Simulation summary

| Crystal | Space group | Case | Method | Remark | Enthalpy of formation [eV atom⁻¹] |
|---|---|---|---|---|---|
| ordered MgS₀.₈Se₀.₂ | No. 119 | - | PBEsol | - | -1.37 |
| Al₆CuNi₄Pt | No. 6 | - | AM05 | doubtful: it includes the strain energy of another functional's geometry | -0.64 |
| Se₄Te₂Ti₃ | - | atomically thin sheet | PET-MAD-S 1.6 (machine-learned potential) | doubtful: it includes the strain energy of another functional's geometry | -1.14 |
| SSeSn₃Te | No. 107 | - | PBEsol | - | -0.36 |
| In2SiO5 | Pnma | - | SevenNet-0 (machine-learned potential) | - | -2.03 |
| KLi2AuO2 | Ama2 | - | r2SCAN | doubtful: it includes the strain energy of another functional's geometry | -1.20 |
| GaSbSe₂Te | No. 160 | - | SevenNet-l3i5+D3(BJ) (machine-learned potential) | - | -0.28 |
| MgPbSe₂ | No. 187 | - | rev-vdW-DF2 | - | -0.64 |